compound & symmetry & system & theory & remark & conduction band minimum below the vacuum level [eV] \\
\hline
CaRu2O6 (10-11) & No. 162 & terminated by a half-occupied layer of Ca over O, from the bulk band edges & r²SCAN & - & 5.2 \\
LuBiO3 (001) & No. 62 & terminated by 2 O over O, from the bulk band edges & HSE06 & - & 1.5 \\
CuAlTeSe (110) & No. 9 & terminated by Cu over Te, from the bulk band edges & r²SCAN & - & 3.4 \\
Pr3SbO7 & Cmcm & (110) surface, ending in half a plane of O over O, from the bulk band edges & r²SCAN & 4f levels left out & 2.3 \\
Li2MgBr4 (201) & No. 65 & terminated by Li2MgBr4 over Li2MgBr4, from the bulk band edges & r²SCAN & - & 1.7 \\
IrSbS (100) & No. 29 & terminated by SbS over Ir, from the bulk band edges & HSE06 & - & 4.0 \\
SrMgCoF6 (10-11) & No. 163 & terminated by F over SrF (out of SrF2) and Co, from the bulk band edges & HSE06 & - & 1.4 \\
Al4SbAs3 & P-43m & (100) surface, ending in half a plane of Al over SbAs, from the bulk band edges & r2SCAN+rVV10 & - & 4.2 \\
CoPO3F·3H2O (11-1) & No. 2 & terminated by 2 O over 2 H, from the bulk band edges & r2SCAN+U+rVV10 & - & 3.5 \\
double perovskite barium indium niobate (100) & - & terminated by InNbO4 over O, from the bulk band edges & HSE06 & - & 1.7 \\
Sr2Ga2S5 & Pbca & (001) surface, ending in S over Sr, from the bulk band edges & r²SCAN & - & 2.0 \\
CuMg4O5 (60-1) & No. 12 & terminated by CuMg4O5 over CuMg4O5, from the bulk band edges & r²SCAN & - & 3.0 \\
CrThS3 & Pnma & (010) surface, ending in half a plane of Cr over S, from the bulk band edges & HSE06 & - & 4.0 \\
titanium orthosilicate (110) & No. 216 & terminated by O over TiSiO2, from the bulk band edges & HSE06 & - & 4.3 \\
BaFe2(P2O7)F2 (100) & No. 59 & terminated by a half-occupied layer of Fe over 2 O, from the bulk band edges & r2SCAN+U & - & 1.8 \\
SrCaYRuO6 (011) & No. 7 & terminated by a half-occupied layer of Y over CaO, from the bulk band edges & r²SCAN & - & 1.8 \\
Ba2GeSb4S10 (101) & No. 135 & terminated by S over a half-occupied layer of Ba, a half-occupied layer of S, a half-occupied layer of Ba, SbS, Sb and SbS, from the bulk band edges & r2SCAN+rVV10 & - & 3.4 \\
PdO2 & Pnnm & (100) surface, ending in O over Pd, from the bulk band edges & HSE06 & - & 7.1 \\
Sr3Ga3N5 (010) & No. 2 & terminated by N over Sr, from the bulk band edges & HSE06 & - & 1.2 \\
Cs2KRh(CN)6 & P21/c & (10-1) surface, ending in N over CN and CN, from the bulk band edges & HSE06 & - & 1.6 \\
Bi3TaO7 (001) & No. 20 & terminated by Bi2O3 over O, from the bulk band edges & r²SCAN & - & 2.0 \\
Ba3W2O9 (10-11) & No. 167 & terminated by O (out of BaO2) over BaO (out of BaO2) and O, from the bulk band edges & HSE06 & - & 2.2 \\
MgCd2Se2S (110) & No. 36 & terminated by CdSe over CdSe, from the bulk band edges & HSE06 & - & 4.2 \\
Rb2ZnH4 & Pnma & (001) surface, ending in Rb over 2 H, from the bulk band edges & r²SCAN & - & -0.2 \\
scandium thiophosphate (011) & No. 2 & terminated by S over S and Sc, from the bulk band edges & HSE06 & - & 4.3 \\
Bi2AsS2 (100) & No. 12 & terminated by S over Bi and As, from the bulk band edges & r2SCAN+rVV10 & - & 4.7 \\
In2V2O7 (110) & No. 8 & terminated by O over V, from the bulk band edges & HSE06 & - & 3.9 \\
ordered PbZr0.75Ti0.25O3 (100) & No. 107 & terminated by Zr3TiO8 over Pb4O4, from the bulk band edges & HSE06 & - & 2.7 \\
Ba2SnTe2S2 (001) & No. 11 & terminated by Ba over Te, from the bulk band edges & HSE06 & - & 2.4 \\
Cs4MnAs2S8 (-111) & No. 2 & terminated by S over 2 Cs, from the bulk band edges & r2SCAN+rVV10 & - & 2.5 \\
Tb3InS6 (100) & No. 58 & terminated by S over a half-occupied layer of Tb, TbS and 2 S, from the bulk band edges & HSE06 & 4f levels left out & 4.4 \\
SrAs2O4 (100) & No. 5 & terminated by 2 As over 2 O, from the bulk band edges & r2SCAN+rVV10 & - & 2.0 \\